First-principles data

compound, space group, case, method, remark, result
monoclinic S4TaZr, P2/m, "neutral S-site vacancy (next to 1 Ta and 2 Zr), 24 atoms/cell", r2SCAN+D3(BJ), -, mean outward NN displacement Δr around the defect 0.330 Å; displacement d_max of the most displaced host atom 0.449 Å
hexagonal In3Ir2RhTi3, P-62m, -, hybrid DFT (HSE06), "doubtful: the average over energy may be far from the value at the Fermi level itself, and can even change the other way", density of states within about 0.4 eV of the Fermi energy 0.202 states/eV per atom
orthorhombic CdPb4S5, Immm, "(100)-oriented surface, 8.2 Å thick film", PET-MAD-S 1.6 (machine-learned potential), "doubtful: the cells may differ in a second way, such as a distortion that only some of them made, so their differences needn't come from the stated change", E_surf 0.34 J m⁻²
double perovskite strontium aluminum niobate, -, -, DFT-LDA, -, computed max. energy gap near E_F 2.942 eV; computed HOMO-LUMO gap 2.942 eV